We ran SCAN on iodine replacing tellurium in a sheet of HfSeTe (8.33% I-doped) and found that its computed gap between filled and empty levels is 0.000 eV.

We ran PW91 on a neutral S vacancy in PdSeS in P21/c (24-atom cell) and found that its computed gap between filled and empty levels is 0.128 eV.

We ran DFT (PBEsol) on a neutral Si vacancy (site 3 of 11) in GeSi11 in P3m1 (48-atom cell) and found that its computed gap between filled and empty levels is 0.000 eV.

When CsMo₃Se₃ in #176 is calculated with DFT (PBEsol), the computed gap between filled and empty levels is 0.000 eV.

We ran r2SCAN0 on a neutral vacant germanium site in SnGe₂Si₃N₈ in #5 (simulation box of 28 atoms) and found that its computed gap between filled and empty levels is 2.814 eV, its net spin moment of the cell is 4 μB and its largest spin moment on one atom is 0.600 μB.

When boron replacing carbon in zinc blende SnC in #216 (25% B-doped) is calculated with PBE0, the computed gap between filled and empty levels is 0.000 eV.

We ran HSEsol on selenium replacing chlorine in K₂PdCl₆ in #225 (1 out of 24) and found that its computed gap between filled and empty levels is 0.201 eV.

We ran PBEsol0 on a neutral Cr-on-Cd antisite in spinel CdCr2S4 in Fd-3m (28-atom cell) and found that its computed gap between filled and empty levels is 1.779 eV, its net spin moment of the cell is 28 μB and its largest spin moment on one atom is 3.329 μB.